Simulation summary

* reaction Fe(OH)2(g) + e⁻ → Fe(OH)⁺(g) + OH(g) + 2e⁻: r²SCAN-D4//ωB97X-D3(BJ) (remark: not checked against measurements) thermochemical reaction threshold ΔE(0 K) 12.16 eV
* polar orthorhombic (Pca21) ZrO2 with Y on 6.25% of the cation sites and Ta on 6.25% of the cation sites, (001) film at 0% biaxial strain, one quasi-random Zr28Y2Ta2O64 cell, uniform polarization reversal with the polar and spacer layers swapping roles: r²SCAN+rVV10 mean displacement of the anion sublattice relative to the cation sublattice 0.571 Å, path-averaged dynamical charge of the anion -1.97 e
* reaction Mo(N(CH3)2)* → Mo(CH3NCH2)* + H* on Si-terminated tetragonal MoSi2(112): RPBE//rev-vdW-DF2 (remark: this method puts whole depositions too far uphill) energy of reaction with all species adsorbed separately -0.18 eV
* isolated Br⁰–Cd⁰ atom pair, lowest electronic state found, spin-unrestricted: scalar-relativistic r²SCAN number of unpaired electrons (n_α − n_β) at r = 0.3 Å 1, number of unpaired electrons (n_α − n_β) at r = 0.35 Å 1, number of unpaired electrons (n_α − n_β) at r = 0.6 Å 1, number of unpaired electrons (n_α − n_β) at r = 0.7 Å 1, number of unpaired electrons (n_α − n_β) at r = 0.8 Å 1, number of unpaired electrons (n_α − n_β) at r = 0.9 Å 1
* pristine m-HfO2(-111) surface, gain peak (mostly the rock of CH3 bonded to N; the 3rd highest in wavenumber of 3 such) in the infrared difference spectrum (after less before, reacting groups only, field normal to the surface, 20 cm-1 line width) of the step SiMe3(NMe2) → SiMe3* + NMe2*, 1.3 nm² cell: r²SCAN+rVV10 (remark: such values missed their lab check in r2SCAN+rVV10; the product may have lower forms) ν̃_harm 1041 cm^-1
* aluminum in No. 225, Pd substituting for Al at an intrinsic stacking fault (ISF) on (111): r²SCAN (VASP) V_rel (far from the fault) -3.4 Å³
* Si(100)-(2×1), with one H on each dimer atom, reaction Si-H* + SiH3(NSi2H6) → Si-SiH3* + disilazane (ligand exchange on a hydrogen-ended surface), 1.18 nm² cell: r²SCAN+rVV10 (remark: not checked against measurements) activation energy from the adsorbed state 1.67 eV, saddle-point energy relative to the reactant asymptote 1.22 eV, reverse energy barrier from the product state before desorption 1.28 eV, overall kinetic barrier (largest E_later − E_earlier over all pairs of states, counting desorption) 1.67 eV
* V_O–N complex near the a-SiO2/a-InGaZnO4 interface, 2.2 Å into the amorphous InGaZnO4 from interface 1: HSE06 hybrid DFT (remark: one site in one model; a lower structure may be missing; a nearby site is lower; a lower state of another sort isn't counted; includes a wider rearrangement of the stack; an unsure charge correction; not checked against measurements) binding energy of N relative to a free N atom (positive if bound), Fermi level at the VBM of amorphous InGaZnO4 5.69 eV, energy required to remove the N atom to a free atom, with the Fermi level at midgap of amorphous InGaZnO4 3.06 eV
* isolated H⁰–As⁰ atom pair, lowest electronic state found, relative to the separate atoms: scalar-relativistic ωB97M-V (remark: not checked against measurements) interaction energy ΔE_int at 0.05 Å 6443.2 eV, interaction energy ΔE_int at 0.07 Å 4043.2 eV, interaction energy ΔE_int at 0.1 Å 2376.2 eV, interaction energy ΔE_int at 0.125 Å 1662.7 eV, interaction energy ΔE_int at 0.15 Å 1215.4 eV, interaction energy ΔE_int at 0.2 Å 699.5 eV
* *Ta(NH2)F2 → *Ta(HF)(NH)F on ε-TaN(10-11) (N-terminated): optB88-vdW//rev-vdW-DF2 (remark: this method puts whole depositions too far uphill) energy of reaction with all species adsorbed separately 1.66 eV
* wurtzite Al0.67Sc0.33N carrying Mg on the cation sublattice at 2.08% site occupancy and O on the anion sublattice at 2.08% site occupancy, stress-free, one quasi-random Al31Sc16MgN47O cell: DFT-LDA (remark: the same calculation in HSE06 missed its lab check) calculated band-gap energy (counting any defect levels) 3.2 eV
* C11b Ti2Pd, r2SCAN structure: LAK + Boltzmann transport with a constant relaxation time (remark: the same calculation in r2SCAN missed its lab check on Hall coefficients for a constant mean free path) 295 K ordinary Hall coeff. (low field, B along a, − for electrons, + for holes) 0.795 ×10⁻¹⁰ m³/C, low-field ordinary Hall coefficient R_H at 295 K for B ∥ c -0.542 ×10⁻¹⁰ m³/C, 295 K ordinary Hall coeff. (low field, avg. over directions, − for electrons, + for holes) 0.350 ×10⁻¹⁰ m³/C